First-principles data

Q: What does r²SCAN give for orthorhombic AsHLi<sub>2</sub>S<sub>4</sub> (Pmn2<sub>1</sub>, No. 31)?
A: The energy above the convex hull is 52 meV atom⁻¹, the E<sub>coh</sub> per atom is 3.16 eV atom⁻¹ and the mass per unit volume is 2.15 g/cm³.

Q: What does r2SCAN+rVV10 give for monoclinic cerium scandium bromide CeSc<sub>2</sub>Br<sub>6</sub> (C2/m, No. 12)?
A: The occupation n_5d per Ce atom is 2.0, the centroid of the occupied Ce 5d PDOS (E<sub>VBM</sub> = 0) is -3.25 eV, the occupation n_4f per Ce atom is 1.3, the centroid of the occupied Ce 4f PDOS (E<sub>VBM</sub> = 0) is -0.18 eV, the occupation n_3d per Sc atom is 1.7 and the centroid of the occupied Sc 3d PDOS (E<sub>VBM</sub> = 0) is -2.97 eV.